[r2SCAN+U] Hg3UTe2Br6 (C2/m): field gradient Vzz (Te) = -35.2 ×10²¹ V/m², field gradient's asymmetry (Te) = 0.49
[r²SCAN] Ca2Cu7Al3 (P2/m): unscreened plasma energy of free electrons = 5.82 eV, least unscreened plasma energy over polarisations = 4.91 eV, lowest plasmon = 12.89 eV, plasmonic quality −ε1/ε2 at 633 nm = 1.6, sunlight absorbed by an opaque piece = 26 %, daylight through a 10 nm film = 47 %
[r²SCAN] Sc2Ni3Si5 (Cmc21): interband ε2 (0.5 eV) = 49, interband ε2 (0.75 eV) = 39, interband ε2 (1 eV) = 29, interband ε2 (1.25 eV) = 24, interband ε2 (1.5 eV) = 24, interband ε2 (2 eV) = 25
[r²SCAN] Ti5Au6Al (Immm): states at the Fermi level per eV per atom of its element (Ti 3d) = 0.95, states at the Fermi level per eV per atom of its element (Au 5d) = 0.10, states at the Fermi level per eV per atom of its element (Al 3p) = 0.31
[r²SCAN] Rb3Tl3CdF8 (R-3m): energy above hull = 44 meV/atom, cohesive energy = 3.49 eV/atom, density = 5.60 g/cm³, formation energy with spin-orbit coupling = -2.343 eV/atom
[r²SCAN] Mg2CoGa8 (P4/mmm): mean Bader charge (Mg) = 1.61 e, mean Bader charge (Co) = -0.57 e, mean Bader charge (Ga) = -0.33 e
[r2SCAN+U] Cd2PdNpO6 (C2/m): sizes of spin moments (with spin-orbit coupling, Np) = 0.90 μB
[r2SCAN+rVV10 shifted to the HSE06 gap] C10H18O4 (P21/c): refractive index at 589 nm (at 45° from a) = 1.57, refractive index at 589 nm (at 39° from c) = 1.60, refractive index at 589 nm (along b) = 1.61